Computed values

## Ga₂AuAgTe₄ (I4̄2m, tetragonal)
r²SCAN+rVV10 results
net magnetic moment: 0.00 μB/atom

## Sn₃Ba₂O₈ (C2/m, monoclinic)
DFT (r2SCAN) results
net magnetic moment: 0.00 μB/atom

## WSrON₂ (P3₁, trigonal)
rev-vdW-DF2 results
net magnetic moment: 0.00 μB/atom

## SnAlPt (F4̄3m, cubic)
r²SCAN+rVV10 results
net magnetic moment: 0.00 μB/atom

## Ta3Te4 (P63/m)
r²SCAN+rVV10 results
net magnetic moment: 0.00 μB/atom

## Al3BC (P63cm)
DFT (r2SCAN) results
net magnetic moment: 0.00 μB/atom

## MnCo₂MgO₆ (R3, rhombohedral)
r²SCAN+U results
net magnetic moment: 0.30 μB/atom

## Fe₄V₂GeSi (Pmmm, orthorhombic)
DFT (r2SCAN) results
net magnetic moment: 1.11 μB/atom

## Tc₄K₃O₁₂ (P4/mmm, tetragonal)
r²SCAN+rVV10 results
net magnetic moment: 0.01 μB/atom

## BaAs₂O₆ (P3̄1m, trigonal)
DFT (r2SCAN) results
net magnetic moment: 0.00 μB/atom

## wolframite-type NbGaO₄
hybrid DFT (HSE06) results
net magnetic moment: 0.00 μB/atom

## Na2Co2PtTe6 (P-31m)
DFT (r2SCAN) results
net magnetic moment: 0.00 μB/atom

## Ca2Rh3In (P63/mmc)
DFT (r2SCAN) results
net magnetic moment: 0.00 μB/atom

## Al₆Ga₆MgTb₄ (Im3̄m, cubic)
DFT (r2SCAN) results
remark: 4f moments left out
net magnetic moment: 0.00 μB/atom

## Al₄Ga₄P₆S₃ (Cmc2₁, orthorhombic)
r²SCANh results
net magnetic moment: 0.00 μB/atom

## BaGaBO₃F₂ (P6₃/m, hexagonal)
DFT (r2SCAN) results
net magnetic moment: 0.00 μB/atom

## anatase TiO2 (I41/amd)
hybrid DFT (HSE06) results
net magnetic moment: 0.00 μB/atom

## TaCrO₄ (P2/c, monoclinic)
r²SCAN+U results
net magnetic moment: 0.00 μB/atom

## Bi₃Nd₅ (P6₃/mcm, hexagonal)
r²SCAN+rVV10 results
remark: 4f moments left out
net magnetic moment: 0.00 μB/atom

## ZnAu₂Y₂BaSb₄ (I4̄2d, tetragonal)
DFT (r2SCAN) results
net magnetic moment: 0.00 μB/atom

## Ta₂AgLi₅Te₈ (P4̄2m, tetragonal)
DFT (r2SCAN) results
net magnetic moment: 0.00 μB/atom

## PtIr₃Ge₄ (Pm, monoclinic)
DFT (r2SCAN) results
net magnetic moment: 0.00 μB/atom

## Ge3As2Te6 (R3m)
rev-vdW-DF2 results
net magnetic moment: 0.00 μB/atom

## NiWNa₆As₄ (I222, orthorhombic)
r²SCAN+rVV10 results
net magnetic moment: 0.00 μB/atom

## α-PtO₂ (P3̄m1, trigonal)
r²SCAN+U results
net magnetic moment: 0.00 μB/atom

## SbAs (P2₁3, cubic)
DFT (r2SCAN) results
net magnetic moment: 0.00 μB/atom

## NH4GeBO4 (Pna21)
DFT (r2SCAN) results
net magnetic moment: 0.00 μB/atom

## Os₄MoB₅ (P6̄m2, hexagonal)
DFT (r2SCAN) results
net magnetic moment: 0.00 μB/atom

## MoSe₂ (P31m, trigonal)
r²SCAN+rVV10 results
net magnetic moment: 0.00 μB/atom

## MnSiN2 (P41212)
DFT (r2SCAN) results
net magnetic moment: 0.00 μB/atom

## Fe₂Mn₂CrVGe₂ (R3m, rhombohedral)
revTPSS results
remark: the magnetic order is undecided
net magnetic moment: 0.13 μB/atom

## Ca₂Na₄O (P3̄m1, trigonal)
DFT (r2SCAN) results
remark: the magnetic order is undecided
net magnetic moment: 0.12 μB/atom